Simulation summary

Compound	Space group	System	Theory	Remark	Result
zincblende Si0.5Ge0.5	-	F_i-B_Si, an ordered alloy, charge -1, spin 1/2, about C3v symmetry, nucleus: Si with 4 Ge at 2.36 to 2.40 Å, 2.36 Å from the atom with the most spin, mean of 3 alike	DD-PBE0 on HSE06 geometries	this charge is never the stable one; probably depends on the cell's size; the isotropic part lacks core polarization	isotropic hyperfine constant a(²⁹Si) -69.0 MHz; anisotropic part b of the silicon-29 hyperfine interaction (where A∥ = a + 2b) -2.16 MHz
attack of HF2⁻ on Si(CH2CH2CF3)(CH3)2-OSiH3 (a cluster representing a silylated oxide or low-κ dielectric film) that breaks the Si–O bond in water	-	1 M etchant, 3 more waters treated explicitly, direct channel with no intermediate adduct, distinct from the lowest-lying path found	r²SCAN-D4/SMD//B3LYP-D4	this method missed its lab check	largest free energy barrier at 25 °C measured from the reactants or any preceding minimum 94.2 kJ/mol
zinc-blende GaP	F-43m	Sn on P's site, charge +1, spin 1, about C3v symmetry, nucleus: P with 4 Ga at 2.34 to 2.36 Å, 3.9 Å from the atom with the most spin, mean of 3 alike	DD-PBE0 on HSE06 geometries	the ground state is unsure; the isotropic part lacks core polarization	isotropic ³¹P hyperfine coupling constant 3.09 MHz; ³¹P anisotropic hyperfine coupling constant b (A∥ = a + 2b) 3.60 MHz
wurtzite gallium nitride	P6_3mc	N_i-Al_Ga, charge 0, C1 symmetry, local vibrational mode: the 3rd highest of 6, in a phonon gap	DFT-r2SCAN	-	inclination to the c axis of the motion of the aluminum atom in the defect 25 degrees